Simulation summary

| Formula | Symmetry | System | Method | Remark | Result |
|---|---|---|---|---|---|
| cubic perovskite NaTaO₃ | - | (001)-plane biaxial strain: +2% | DFT-LDA | - | strain-induced change in total energy 15.22 meV per atom; average of the two in-plane principal stresses (tension taken as positive) 9.951 GPa |
| GeSi9 | Cm | -2% uniaxial strain along [010] | DFT (PBEsol) | - | strain-induced change in total energy 4.041 meV per atom; uniaxial tensile stress (negative in compression) -3.226 GPa |
| Fe5Ni | Cmmm | +4.5% shear strain between [100] and [010] | PET-OMat-S (machine-learned potential) | - | strain-induced change in total energy 3.023 meV per atom; shearing stress (τ) 1.873 GPa |
| YNbN₂S | No. 187 | +1% [0001] uniaxial strain | MACE-MPA-0 (machine-learned potential) | - | strain-induced change in total energy 0.690 meV per atom; uniaxial tensile stress (negative in compression) 1.448 GPa |
| AlBN₂ | No. 156 | under biaxial strain of +4.5% in the (0001) plane, other dimensions fixed | DFT (PBEsol) | - | strain-induced change in total energy 55.12 meV per atom; average of the two in-plane principal stresses (tension taken as positive) 21.86 GPa |
| 3R-WS2 | R3m | -4.5% biaxial strain in the (0001) plane, other dimensions held | PBE+D3(BJ) | - | strain-induced change in total energy 75.91 meV per atom; average of the two in-plane principal stresses (tension taken as positive) -16.96 GPa |
| InGa₃S₄ | No. 156 | +1.5% [11̄00] uniaxial strain | MACE-MPA-0+D3(BJ) (machine-learned potential) | - | strain-induced change in total energy 1.414 meV per atom; uniaxial tensile stress (negative in compression) 1.288 GPa |
| Pb₃SnTi₂O₉ | No. 99 | (001)-plane biaxial strain: -0.5% | DFT (PBEsol) | - | strain-induced change in total energy 0.118 meV per atom; average of the two in-plane principal stresses (tension taken as positive) -0.432 GPa |
| GaAlNAs | P3m1 | -3% biaxial strain in the (0001) plane | PET-MAD-S 1.6 (machine-learned potential) | - | strain-induced change in total energy 17.73 meV per atom; average of the two in-plane principal stresses (tension taken as positive) -5.922 GPa |
| tistarite (Ti₂O₃) | - | (101̄0)-plane biaxial strain: +2% | MACE-MPA-0 (machine-learned potential) | - | strain-induced change in total energy 5.609 meV per atom; average of the two in-plane principal stresses (tension taken as positive) 4.481 GPa |
| HfSiO₄ | No. 119 | (001)-plane biaxial strain: +0.75% | SevenNet-l3i5 (machine-learned potential) | - | strain-induced change in total energy 1.137 meV per atom; average of the two in-plane principal stresses (tension taken as positive) 2.094 GPa |
| NbW₂MoSi₈ | No. 10 | under biaxial strain of +2.25% in the (010) plane, other dimensions fixed | DFT-LDA | doubtful | strain-induced change in total energy 21.30 meV per atom |
| CuTaS₃ | No. 62 | (001)-plane biaxial strain: -2% | SevenNet-0 (machine-learned potential) | - | strain-induced change in total energy 3.540 meV per atom; average of the two in-plane principal stresses (tension taken as positive) -1.401 GPa |
| TaVCN | No. 157 | uniaxial ε_[112̄0] = +1.5%, ε⊥ = 0 | PET-OMat-S (machine-learned potential) | - | strain-induced change in total energy 3.915 meV per atom; uniaxial tensile stress (negative in compression) 8.179 GPa |
| GeSi₃O₈ | No. 143 | (101̄0)-plane biaxial strain: -1% | PET-OMat-S (machine-learned potential) | - | strain-induced change in total energy -5.148 meV per atom; average of the two in-plane principal stresses (tension taken as positive) 1.045 GPa |
| zinc-blende GaN | F-43m | +3% uniaxial strain along [111] | DFT (PBE) | - | strain-induced change in total energy 10.80 meV per atom; uniaxial tensile stress (negative in compression) 9.828 GPa |
| Mo2Se3Te | P3m1 | -3% biaxial strain in the (0001) plane | PET-OMAD-S+D3(BJ) (machine-learned potential) | - | strain-induced change in total energy 24.18 meV per atom; average of the two in-plane principal stresses (tension taken as positive) -6.970 GPa |
| TlI | - | free-standing 2D crystal, +1.5% equibiaxial in-plane strain | DFT (PBE) | - | strain-induced change in total energy 2.282 meV per atom; average in-plane stress (tensile positive) 0.361 N/m |
| RhPt | No. 166 | under biaxial strain of +1.6% in the (0001) plane, other dimensions fixed | PET-MAD-S 1.6 (machine-learned potential) | - | strain-induced change in total energy 11.98 meV per atom; average of the two in-plane principal stresses (tension taken as positive) 7.963 GPa |
| Rb₂TeO₃ | No. 12 | (010)-plane biaxial strain: -1% | PET-OMAD-S (machine-learned potential) | - | strain-induced change in total energy 0.580 meV per atom; average of the two in-plane principal stresses (tension taken as positive) -0.409 GPa |
| SnGeSi₂O₈ | No. 1 | (001)-plane biaxial strain: +0.5% | PET-MAD-S 1.6 (machine-learned potential) | - | strain-induced change in total energy 0.081 meV per atom; average of the two in-plane principal stresses (tension taken as positive) 0.172 GPa |
| RbOH | No. 63 | (001)-plane biaxial strain: +2% | DFT (PBE) | - | strain-induced change in total energy 0.651 meV per atom; average of the two in-plane principal stresses (tension taken as positive) 0.446 GPa |
| ZnCdGaAl₃O₈ | No. 160 | (0001)-plane biaxial strain: -1.5% | MACE-MPA-0 (machine-learned potential) | - | strain-induced change in total energy 4.998 meV per atom; average of the two in-plane principal stresses (tension taken as positive) -5.218 GPa |
| wurtzite MgTe | No. 186 | (0001)-plane biaxial strain: +1% | PET-OMat-S (machine-learned potential) | - | strain-induced change in total energy 1.324 meV per atom; average of the two in-plane principal stresses (tension taken as positive) 0.610 GPa |